crystal	symmetry	method	result
LiEuP4O12	C2/c	r2SCAN	Bader partial charge averaged over Li sites 0.91 e; Bader partial charge averaged over Eu sites 2.31 e; Bader partial charge averaged over P sites 3.89 e; Bader partial charge averaged over O sites -1.56 e
Mn7B3	P63mc, No. 186	r2SCAN	Bader partial charge averaged over Mn sites 0.47 e; Bader partial charge averaged over B sites -1.10 e
cubic perovskite RbHgF3	-	r2SCAN	Bader partial charge averaged over Rb sites 0.92 e; Bader partial charge averaged over Hg sites 1.32 e; Bader partial charge averaged over F sites -0.75 e
Hf4ZnInC2	P-6m2, No. 187	r2SCAN	Bader partial charge averaged over Hf sites 1.63 e; Bader partial charge averaged over Zn sites -1.04 e; Bader partial charge averaged over In sites -0.93 e; Bader partial charge averaged over C sites -2.28 e
MgTiIrPt	F-43m, No. 216	r2SCAN	Bader partial charge averaged over Mg sites 1.62 e; Bader partial charge averaged over Ti sites 1.62 e; Bader partial charge averaged over Ir sites -1.66 e; Bader partial charge averaged over Pt sites -1.58 e
C5H6N6S4	P-1, No. 2	r2SCAN+rVV10	Bader partial charge averaged over C sites 0.51 e; Bader partial charge averaged over H sites 0.37 e; Bader partial charge averaged over N sites -0.94 e; Bader partial charge averaged over S sites 0.22 e
TiVMo3	Cmcm, No. 63	r2SCAN	Bader partial charge averaged over Ti sites 1.08 e; Bader partial charge averaged over V sites 0.65 e; Bader partial charge averaged over Mo sites -0.58 e
NiSe2Br	C2/m, No. 12	r2SCAN+rVV10	Bader partial charge averaged over Ni sites 0.55 e; Bader partial charge averaged over Se sites -0.10 e; Bader partial charge averaged over Br sites -0.34 e
Si	P2221, No. 17	r2SCAN	Bader partial charge averaged over Si sites 0.00 e
ZnAl3	R-3m	r2SCAN	Bader partial charge averaged over Zn sites -0.39 e; Bader partial charge averaged over Al sites 0.13 e
La2Au3Ga4Sn	P-4m2	r2SCAN	Bader partial charge averaged over La sites 1.59 e; Bader partial charge averaged over Au sites -1.26 e; Bader partial charge averaged over Ga sites 0.17 e; Bader partial charge averaged over Sn sites -0.09 e
LiMnAs2O7	P1, No. 1	r2SCAN+U	Bader partial charge averaged over Li sites 0.92 e; Bader partial charge averaged over Mn sites 1.94 e; Bader partial charge averaged over As sites 2.87 e; Bader partial charge averaged over O sites -1.23 e